DFT results

gas-phase dissociative electron attachment e⁻ + GeMe3(CH2tBu) → GeMe3 + CH2tBu⁻ by B2GP-PLYP-D3(BJ)//ωB97X-D3(BJ) (remark: not checked against measurements) => thermochemical threshold at 0 K 3.27 eV
gas-phase dissociative electron attachment e⁻ + n-C6H14 → CH3CH2CHCH2CH2CH3 + H⁻, parent molecule: hexane by ωB97M-V//ωB97X-D3(BJ) (remark: not checked against measurements) => thermochemical threshold at 0 K 3.41 eV
reaction Co(CO)2(NO)(OH2)(g) + e⁻ → Co(CO)2(OH2)(g) + NO⁻(g) by B2GP-PLYP-D3(BJ)//ωB97X-D3(BJ) (remark: not checked against measurements; spin-contaminated) => thermochemical threshold at 0 K 1.99 eV
electron ionization of gaseous Ru(CO)2(PF3) with neutral loss of Ru(CO)(PF3) to leave CO⁺ and 2 free electrons by r2SCAN-D4//ωB97X-D3(BJ) (remark: not checked against measurements; a ground state's spin is unsure) => thermochemical threshold at 0 K 15.79 eV
the gas-phase dissociative ionization e⁻ + SiCl2(OH2) → SiCl(OH2)⁺ + Cl + 2 e⁻ by PBE0-D3(BJ)//ωB97X-D3(BJ) (remark: not checked against measurements) => thermochemical threshold at 0 K 10.76 eV
the gas-phase dissociative ionization e⁻ + HfCpH3 → HfH3 + Cp⁺ + 2 e⁻ by B2GP-PLYP-D3(BJ)//ωB97X-D3(BJ) (remark: not checked against measurements) => thermochemical threshold at 0 K 13.30 eV
gas-phase dissociative electron attachment e⁻ + CuF(dmap) → CuF⁻ + dmap, dmap: 1-dimethylamino-2-propoxo by B2GP-PLYP-D3(BJ)//ωB97X-D3(BJ) (remark: not checked against measurements) => thermochemical threshold at 0 K 1.83 eV
gas-phase dissociative electron attachment e⁻ + AlH2(nBu) → AlH(nBu)⁻ + H by PBE0-D3(BJ)//ωB97X-D3(BJ) (remark: not checked against measurements) => thermochemical threshold at 0 K 2.54 eV
gas-phase electron-impact dissociative ionization P(OH) + e⁻ → P⁺ + OH + 2e⁻ by r2SCAN-D4//ωB97X-D3(BJ) (remark: not checked against measurements) => thermochemical threshold at 0 K 14.38 eV
dissociative ionisation of gas-phase C2F4 by electron impact, giving CF2⁺, neutral CF2 and 2 outgoing electrons, parent molecule: tetrafluoroethylene by B2GP-PLYP-D3(BJ)//ωB97X-D3(BJ) (remark: this method's mean absolute error is over its lab check's limit) => thermochemical threshold at 0 K 14.23 eV
reaction SiH2(CO)(g) + e⁻ → SiH2⁺(g) + CO(g) + 2e⁻ by PBE0-D3(BJ)//ωB97X-D3(BJ) (remark: not checked against measurements) => thermochemical threshold at 0 K 10.28 eV
gas-phase dissociative electron attachment e⁻ + Hf(OMe)4(NCMe) → Hf(OMe)3(NCMe) + OCH3⁻, NCMe: acetonitrile by ωB97M-V//ωB97X-D3(BJ) (remark: not checked against measurements) => thermochemical threshold at 0 K 2.84 eV
gas-phase dissociative ionization e⁻ + RhMe(CO)2 → Rh(CO)2⁺ + CH3 + 2 e⁻ by r2SCAN-D4//ωB97X-D3(BJ) (remark: not checked against measurements; a ground state's spin is unsure) => thermochemical threshold at 0 K 10.20 eV
gas-phase ion-pair formation e⁻ + LaH(NHMe)2 → La(NHMe)2⁺ (rearranged) + H⁻ + e⁻ by r2SCAN-D4//ωB97X-D3(BJ) (remark: not checked against measurements) => thermochemical threshold at 0 K 6.76 eV
reaction AsH2(NH2)(g) + e⁻ → AsH2⁺(g) + NH2(g) + 2e⁻ by PBE0-D3(BJ)//ωB97X-D3(BJ) (remark: not checked against measurements) => thermochemical threshold at 0 K 12.13 eV
gas-phase dissociative attachment (e + HfCl3(O2CH) → O2CH + HfCl3⁻) by r2SCAN-D4//ωB97X-D3(BJ) (remark: not checked against measurements) => thermochemical threshold at 0 K 4.22 eV
dipolar dissociation (DD) channel e⁻ + AlI2 → I⁻ + [AlI]⁺ + e⁻ (gas phase) by B2GP-PLYP-D3(BJ)//ωB97X-D3(BJ) (remark: not checked against measurements) => thermochemical threshold at 0 K 7.41 eV
the gas-phase dissociative electron attachment e⁻ + SiMe3(NEtMe) → SiMe3⁻ + NEtMe by r2SCAN-D4//ωB97X-D3(BJ) (remark: not checked against measurements) => thermochemical threshold at 0 K 2.97 eV
gas-phase dissociative ionization e⁻ + ZnEt(OH) → Zn(OH)⁺ + C2H5 + 2 e⁻ by r2SCAN-D4//ωB97X-D3(BJ) (remark: not checked against measurements) => thermochemical threshold at 0 K 11.61 eV
gas-phase dissociative ionization e⁻ + NMe2Pr → CH3NCH2CH2CH3 + CH3⁺ + 2 e⁻, parent molecule: N,N-dimethylpropylamine by B2GP-PLYP-D3(BJ)//ωB97X-D3(BJ) (remark: this method's mean absolute error is over its lab check's limit) => thermochemical threshold at 0 K 12.94 eV
dissociative electron attachment to gas-phase SnH2Cl yielding Cl⁻ and SnH2 by PBE0-D3(BJ)//ωB97X-D3(BJ) (remark: not checked against measurements) => thermochemical threshold at 0 K -0.59 eV
gas-phase dissociative ionization e⁻ + ZrCl(OEt) → Zr(OEt) + Cl⁺ + 2 e⁻ by PBE0-D3(BJ)//ωB97X-D3(BJ) (remark: not checked against measurements; a ground state's spin is unsure) => thermochemical threshold at 0 K 18.29 eV
gas-phase reaction e + TiCl3Br → TiCl3 + Br⁺ + 2e by CCSD(T)//ωB97X-D3(BJ) (remark: not checked against measurements; some of this molecule's thresholds have a large triples correction) => thermochemical threshold at 0 K 14.97 eV
gas-phase dissociative electron attachment e⁻ + AsH2(OtBu) → AsH2 + OtBu⁻ by r2SCAN-D4//ωB97X-D3(BJ) (remark: not checked against measurements) => thermochemical threshold at 0 K 0.87 eV
gas-phase dissociative attachment (e + Os(OH)4 → OH + Os(OH)3⁻) by PBE0-D3(BJ)//ωB97X-D3(BJ) (remark: not checked against measurements; a ground state's spin is unsure) => thermochemical threshold at 0 K 1.98 eV
gas-phase dissociative attachment (e + HONO → OH + NO⁻), parent molecule: nitrous acid by PBE0-D3(BJ)//ωB97X-D3(BJ) (remark: not checked against measurements) => thermochemical threshold at 0 K 1.89 eV
ReH3⁺ formation from gas-phase ReH4 (e⁻ + ReH4 → ReH3⁺ + H + 2e⁻) by B2GP-PLYP-D3(BJ)//ωB97X-D3(BJ) (remark: not checked against measurements) => thermochemical threshold at 0 K 10.44 eV
gas-phase dissociative ionization e⁻ + Hf(CH2Ph)Cl3 → Hf(CH2Ph)Cl2 + Cl⁺ + 2 e⁻ by ωB97M-V//ωB97X-D3(BJ) (remark: not checked against measurements) => thermochemical threshold at 0 K 18.11 eV
the gas-phase dissociative electron attachment e⁻ + InMe3(py) → InMe2(py) + CH3⁻, py: pyridine by B2GP-PLYP-D3(BJ)//ωB97X-D3(BJ) (remark: not checked against measurements) => thermochemical threshold at 0 K 2.82 eV
gas-phase dissociative electron attachment e⁻ + SnMe(vinyl) → SnMe⁻ + C2H3 by PBE0-D3(BJ)//ωB97X-D3(BJ) (remark: not checked against measurements) => thermochemical threshold at 0 K 1.77 eV
the gas-phase dissociative electron attachment e⁻ + InMe(hfac) → InMe + hfac⁻, hfac: hexafluoroacetylacetonato by r2SCAN-D4//ωB97X-D3(BJ) (remark: not checked against measurements) => thermochemical threshold at 0 K -1.11 eV
gas-phase dissociative ionization e⁻ + Ti(allyl)Cl3 → Ti(allyl)Cl2 + Cl⁺ + 2 e⁻ by PBE0-D3(BJ)//ωB97X-D3(BJ) (remark: not checked against measurements) => thermochemical threshold at 0 K 16.41 eV